Simulation summary

[DFT-r2SCAN] In-Ga-Sn compound InGa₂Sn₂ (I4/mmm, tetragonal): Im ε_inter at ħω = 3 eV = 16, Im ε_inter at ħω = 5 eV = 2.7
[r²SCAN+rVV10] HgTl₂Cl₃F (Immm, orthorhombic): Bader partial charge averaged over Tl sites = 0.78 e, Bader partial charge averaged over Hg sites = 1.08 e, Bader partial charge averaged over Cl sites = -0.64 e, Bader partial charge averaged over F sites = -0.73 e
[DFT-r2SCAN] Na-In-Sn compound Na₆InSn₂ (R3̄m, rhombohedral): plasma frequency ωp = 2.19 eV, square root of the mean-square Fermi velocity = 3.93 ×10⁵ m/s, ρ0 × λ = 43.7 ×10⁻¹⁶ Ω m², ωp,min = 2.16 eV, largest intraband plasma frequency = 2.24 eV, ρλ product along the best axis = 43.6 ×10⁻¹⁶ Ω m²
[DFT-r2SCAN] YCu3Si2 (C2/m): elastic stiffness C46 = 1.5 GPa
[r²SCAN+rVV10] C₁₄H₁₂N₄O₃S (P2₁, monoclinic): electric field gradient Vzz at S = -19.1 ×10²¹ V/m², (Vxx − Vyy)/Vzz at the S site = 0.22, S quadrupolar coupling magnitude = 32.1 MHz, S NQR frequency ν_NQR (highest line) = 16.2 MHz
[DFT-r2SCAN] Ca-Mg-Ru compound Ca₂MgRu₂ (Immm, orthorhombic): Im ε_inter at ħω = 0.5 eV = 9.7, Im ε_inter at ħω = 0.75 eV = 8.3, Im ε_inter at ħω = 1 eV = 5.5, Im ε_inter at ħω = 1.25 eV = 9.2, Im ε_inter at ħω = 1.5 eV = 17, Im ε_inter at ħω = 2 eV = 25
[DFT-HSE06] sodium vanadium fluoride Na₅V₃F₁₄ (Cccm, orthorhombic): magnitude of the largest V magnetic moment within atomic spheres = 1.53 μB
[DFT-r2SCAN] Ba-Mg-Ga compound BaMg₂Ga₆ (Immm, orthorhombic) (remark: metallic, and in good metals electrons carry most of the heat): ratio of bulk to shear moduli (K/G) = 1.59, speed of sound (longitudinal) = 4.17 km/s, S-wave velocity VS = 2.44 km/s, Debye sound velocity vD = 2.70 km/s, T_Debye = 287 K, minimum phonon thermal conductivity = 0.64 W m⁻¹ K⁻¹